| Compound | Symmetry | Functional | Result |
|---|---|---|---|
| B2 Ga1 Li3 O6 | #2 | DFT-r2SCAN | effective mass of holes at 7° to the bc-plane normal 3.8 m₀; hole mass 7° off the (010) normal 15 m₀ |
| K1 Pa1 Pt1 Te3 | #63 | r2SCAN+rVV10 | a-axis hole effective mass 0.48 m₀; m*h,∥c 2.7 m₀ |
| Ta2SiTe4 | P21/c | r2SCAN+rVV10 | mh* (∥ b) 0.45 m₀; effective mass of holes at 20° to the c-axis 1.1 m₀; effective mass of holes at 20° to the bc-plane normal 1.3 m₀ |
| Br4 Cd1 Cs1 Li1 | #11 | r2SCAN+rVV10 | mh* (∥ b) 0.54 m₀; a-axis hole effective mass 3.0 m₀ |
| Bi2 Cs2 Pd1 | #63 | r2SCAN+rVV10 | m*h,∥c 0.89 m₀; a-axis hole effective mass 2.3 m₀; mh* (∥ b) 3.8 m₀ |
| Ag1 Al1 F6 K1 | #5 | DFT-r2SCAN | hole eff. mass (3° from a) 4.1 m₀; mh* (∥ b) 16 m₀ |
| Sb3SeBr4Cl3 | P3m1 | r2SCAN+rVV10 | effective mass of holes in the a–b plane 2.4 m₀; m*h,∥c 19 m₀ |
| Rb2KInF6 | P21/c | DFT-r2SCAN | mh* (∥ b) 7.4 m₀; hole eff. mass (6° from a) 8.0 m₀; hole eff. mass (6° from ab-plane normal) 8.3 m₀ |
| Ho1 O6 Os1 Sr2 | #12 | DFT-r2SCAN | hole effective mass along a* 2.0 m₀; m*h,∥c 4.5 m₀; mh* (∥ b) 4.6 m₀ |
| AgTcBr5 | C2/c | r2SCAN+rVV10 | effective mass of holes at 14° to the bc-plane normal 1.6 m₀; mh* (∥ b) 1.9 m₀; effective mass of holes at 14° to the c-axis 7.8 m₀ |
| BiO(NO3) | Aem2 | r2SCAN+rVV10 | mh* (∥ b) 1.9 m₀; m*h,∥c 6.4 m₀; a-axis hole effective mass 33 m₀ |
| LiClO4·H2O | #15 | DFT-r2SCAN | mh* (∥ b) 3.8 m₀; hole eff. mass (5° from a) 17 m₀; hole eff. mass (5° from ab-plane normal) 42 m₀ |